First-principles data

With r2SCAN on r2SCAN+rVV10 geometries, we obtain for reacted Si(nPr)Cl3 (split into C3H7ClSi (on O and Ru) and 2 × Cl (on Ru)) on O(2×2)/Ru(0001) surface with hcp-site O at 1/4 ML coverage (coverage 0.99 per nm²) (remark: other products may be lower) a work function with the adsorbate of 4.88 eV. Calculations on reacted NF3 (split into N (on Co and Si) and 3 × F (on Si)) on clean CoSi2(111) with the surface stacking sequence Si/Co/Si (coverage 0.91 per nm²) with r2SCAN on r2SCAN+rVV10 geometries (remark: other products may be lower) yield a work function with the adsorbate of 5.66 eV. With r2SCAN on r2SCAN+rVV10 geometries, we obtain for intact adsorbed hexafluoroacetylacetone (enol) on Mo(110)-(2×1)-O (θ = 1/2, 3-fold hollow sites) (coverage 0.89 per nm²) (remark: at best metastable, as a reacted form is lower) a work function with the adsorbate of 5.06 eV. Calculations on reacted Si2Cl6 (split into Cl5Si2 (on Ni) and Cl (on Al and Ni)) on bare NiAl(110) (coverage 1.08 per nm²) with r2SCAN on r2SCAN+rVV10 geometries (remark: other products may be lower) yield a work function with the adsorbate of 5.08 eV. Calculations on intact adsorbed InMe3 on clean RuAl(110) slab (coverage 1.00 per nm²) with r2SCAN on r2SCAN+rVV10 geometries (remark: at best metastable, as a reacted form is lower) yield a work function with the adsorbate of 4.32 eV. Calculations on intact adsorbed C2H4 on adsorbate-free Ir(111) (coverage 0.98 per nm²) with r2SCAN on r2SCAN+rVV10 geometries yield a work function with the adsorbate of 5.15 eV. Calculations on the adsorbed product of the step N2H4 → NHNH2* + H* (N2H4 dissociates at a bond to H) on adsorbate-free Rh(111) (coverage 1.01 per nm²) with r2SCAN on r2SCAN+rVV10 geometries (remark: the product may have lower forms) yield a work function with the adsorbate of 4.07 eV. With r2SCAN on r2SCAN+rVV10 geometries, we obtain for intact adsorbed NH3 on clean (010) face of orthorhombic NiSi (Pnma, shortest axis b) (coverage 0.89 per nm²) (remark: the thin slab distorts; the surface is metastable, as it has a lower form) a work function with the adsorbate of 3.93 eV. With r2SCAN on r2SCAN+rVV10 geometries, we obtain for intact adsorbed HfF4 on adsorbate-free W(110) (coverage 0.88 per nm²) a work function with the adsorbate of 5.07 eV. With r2SCAN on r2SCAN+rVV10 geometries, we obtain for intact adsorbed 3-hexyne on clean TiN(100) slab (coverage 0.86 per nm²) (remark: a bond of the surface opens) a work function with the adsorbate of 2.91 eV. With r2SCAN on r2SCAN+rVV10 geometries, we obtain for intact adsorbed AlHMe2 on adsorbate-free Cu(111) (coverage 1.14 per nm²) a work function with the adsorbate of 4.69 eV.